Calculated properties

## thallium arsenic selenide (space group R3m)
MACE-MPA-0 (machine-learned potential) results
energy of formation: -0.33 eV per atom

## MgZn2O3 (space group Cmc21)
SevenNet-0 (machine-learned potential) results
energy of formation: -1.87 eV per atom

## clinopyroxene magnesium metagermanate (space group C2/c)
DFT-PBE results
energy of formation: -2.13 eV per atom
experimental value: MgGeO3 (phase not stated): formation enthalpy = -1208.3 kJ/mol, or -2.5046 eV/atom (298 K)

## ordered Sr0.25Ca0.75Mg2 (space group P3m1)
MACE-MPA-0 (machine-learned potential) results
energy of formation: -0.11 eV per atom

## MoSeTe (space group P63mc), sheet, 1 layer
DFT-r2SCAN results
remark: doubtful: it includes the strain energy of another functional's geometry
energy of formation: -0.48 eV per atom

## ordered PbS0.8Se0.2 (space group R-3m)
DFT-PBEsol results
energy of formation: -0.56 eV per atom

## YV6Sn6 (space group P6/mmm)
DFT-PBEsol results
remark: doubtful: it includes the strain energy of another functional's geometry
energy of formation: -0.30 eV per atom

## Cr2ReMoO12 (space group Pm)
r2SCAN+rVV10 results
remark: doubtful: it includes the strain energy of another functional's geometry
energy of formation: -1.65 eV per atom